Co2Si (Pnma) by r2SCAN meta-GGA -> calculated density 7.74 g/cm³, formation energy with respect to competing phases 4 meV atom⁻¹, cohesive energy (E_coh) 5.02 eV per atom, Fermi-level density of states 0.47 per eV per atom; vs measured: density = 7.28 g/cm³ (273 K)
BaInO3 (No. 221) by r2SCAN meta-GGA -> calculated density 6.58 g/cm³, formation energy with respect to competing phases 140 meV atom⁻¹, cohesive energy (E_coh) 4.60 eV per atom, Fermi-level density of states 0.61 per eV per atom
Ga2SnTe (I-42d) by r2SCAN+rVV10 -> calculated density 5.43 g/cm³, formation energy with respect to competing phases 41 meV atom⁻¹, cohesive energy (E_coh) 3.18 eV per atom
Sr2AsF (No. 59) by r2SCAN meta-GGA -> calculated density 4.18 g/cm³, formation energy with respect to competing phases 33 meV atom⁻¹, cohesive energy (E_coh) 4.23 eV per atom
LaAlSi2 (P-3m1) by r2SCAN meta-GGA -> calculated density 4.24 g/cm³, formation energy with respect to competing phases -5 meV atom⁻¹, cohesive energy (E_coh) 4.78 eV per atom, Fermi-level density of states 0.29 per eV per atom
AgSbTe (Pnma) by r2SCAN+rVV10 -> calculated density 6.06 g/cm³, formation energy with respect to competing phases 64 meV atom⁻¹, cohesive energy (E_coh) 2.84 eV per atom, Fermi-level density of states 0.08 per eV per atom
B2 RhAl (Pm-3m) by r2SCAN meta-GGA -> calculated density 8.17 g/cm³, formation energy with respect to competing phases -177 meV atom⁻¹, cohesive energy (E_coh) 5.68 eV per atom, Fermi-level density of states 0.22 per eV per atom; vs measured: density = 8.1 g/cm³ (X-ray)
Co2Pd3 (R-3m) by r2SCAN meta-GGA -> calculated density 10.76 g/cm³, formation energy with respect to competing phases 74 meV atom⁻¹, cohesive energy (E_coh) 4.30 eV per atom, Fermi-level density of states 0.97 per eV per atom
Hf3ZrO8 (I-42m) by r2SCAN meta-GGA -> calculated density 9.37 g/cm³, formation energy with respect to competing phases 43 meV atom⁻¹, cohesive energy (E_coh) 7.70 eV per atom
Sb3AsTe3 (No. 11) by r2SCAN+rVV10 -> calculated density 6.23 g/cm³, formation energy with respect to competing phases 59 meV atom⁻¹, cohesive energy (E_coh) 2.74 eV per atom, Fermi-level density of states 0.17 per eV per atom
Li2IrF6 (lithium hexafluoroiridate(IV)) (No. 162) by r2SCAN meta-GGA -> calculated density 5.69 g/cm³, formation energy with respect to competing phases 8 meV atom⁻¹, cohesive energy (E_coh) 4.12 eV per atom
ordered Sc2Te2.5Se0.5 (No. 12) by r2SCAN meta-GGA -> calculated density 5.12 g/cm³, formation energy with respect to competing phases 92 meV atom⁻¹, cohesive energy (E_coh) 4.44 eV per atom, Fermi-level density of states 0.16 per eV per atom
V3S4 (trivanadium tetrasulfide) (No. 12) by r2SCAN+U -> calculated density 3.90 g/cm³, Fermi-level density of states 0.04 per eV per atom
MgNiGe2O6 (No. 146) by r2SCAN+U -> calculated density 5.57 g/cm³, formation energy with respect to competing phases 16 meV atom⁻¹
Be2GeSiN4 (No. 7) by r2SCAN meta-GGA -> calculated density 4.14 g/cm³, formation energy with respect to competing phases 3 meV atom⁻¹, cohesive energy (E_coh) 5.49 eV per atom
PuMo2Si2C (No. 123) by r2SCAN meta-GGA -> calculated density 8.92 g/cm³, formation energy with respect to competing phases -15 meV atom⁻¹, cohesive energy (E_coh) 5.70 eV per atom, Fermi-level density of states 0.33 per eV per atom
Bi2Al4O9 (Pbam) by r2SCAN meta-GGA -> calculated density 6.21 g/cm³, formation energy with respect to competing phases -27 meV atom⁻¹, cohesive energy (E_coh) 5.63 eV per atom; vs measured: density = 6.12 g/cm³
δ-NbNi3 by r2SCAN meta-GGA -> calculated density 9.28 g/cm³, formation energy with respect to competing phases -79 meV atom⁻¹, cohesive energy (E_coh) 5.38 eV per atom, Fermi-level density of states 0.63 per eV per atom
TiCr2Ni9 (No. 139) by r2SCAN meta-GGA -> calculated density 8.48 g/cm³, formation energy with respect to competing phases 32 meV atom⁻¹, cohesive energy (E_coh) 4.58 eV per atom, Fermi-level density of states 0.89 per eV per atom
YTi2Ga4 (I4/mmm) by r2SCAN meta-GGA -> calculated density 6.22 g/cm³, formation energy with respect to competing phases 24 meV atom⁻¹, cohesive energy (E_coh) 4.16 eV per atom, Fermi-level density of states 0.51 per eV per atom
MnCoCuGe2 (No. 51) by DFT (PBEsol) -> calculated density 8.39 g/cm³, formation energy with respect to competing phases 4 meV atom⁻¹, Fermi-level density of states 0.59 per eV per atom
Sr2Ni5Cu12 (No. 166) by r2SCAN meta-GGA -> calculated density 7.90 g/cm³, formation energy with respect to competing phases 28 meV atom⁻¹, cohesive energy (E_coh) 3.89 eV per atom, Fermi-level density of states 0.44 per eV per atom
Sb3Se4 (No. 12) by vdW-DF-cx -> calculated density 6.01 g/cm³, formation energy with respect to competing phases 63 meV atom⁻¹, Fermi-level density of states 0.25 per eV per atom
MgBeSe2 (I-42d) by r2SCAN meta-GGA -> calculated density 3.72 g/cm³, formation energy with respect to competing phases 44 meV atom⁻¹, cohesive energy (E_coh) 3.80 eV per atom
Sr2In7 (No. 164) by r2SCAN meta-GGA -> calculated density 6.37 g/cm³, formation energy with respect to competing phases 17 meV atom⁻¹, cohesive energy (E_coh) 2.69 eV per atom, Fermi-level density of states 0.43 per eV per atom
Ti3Co2Ga3 (No. 189) by r2SCAN meta-GGA -> calculated density 6.87 g/cm³, formation energy with respect to competing phases 42 meV atom⁻¹, cohesive energy (E_coh) 4.48 eV per atom, Fermi-level density of states 0.44 per eV per atom
YbSn (P4/mmm) by r2SCAN+rVV10 -> calculated density 9.36 g/cm³, cohesive energy (E_coh) 3.62 eV per atom, Fermi-level density of states 0.62 per eV per atom
NaH5P2O6 (No. 9) by r2SCAN meta-GGA -> calculated density 2.16 g/cm³, formation energy with respect to competing phases 7 meV atom⁻¹, cohesive energy (E_coh) 4.17 eV per atom
Al2IrO6 (P42/mnm) by r2SCAN meta-GGA -> calculated density 6.67 g/cm³, formation energy with respect to competing phases 41 meV atom⁻¹, cohesive energy (E_coh) 5.60 eV per atom, Fermi-level density of states 0.12 per eV per atom
SrIBr2 (No. 12) by r2SCAN+rVV10 -> calculated density 3.75 g/cm³, formation energy with respect to competing phases 71 meV atom⁻¹, cohesive energy (E_coh) 3.34 eV per atom
PdThSe2 (No. 156) by rev-vdW-DF2 -> calculated density 8.05 g/cm³, formation energy with respect to competing phases 114 meV atom⁻¹
MoPt2-type VPt2 by r2SCAN meta-GGA -> calculated density 16.78 g/cm³, formation energy with respect to competing phases -40 meV atom⁻¹, cohesive energy (E_coh) 5.96 eV per atom, Fermi-level density of states 0.55 per eV per atom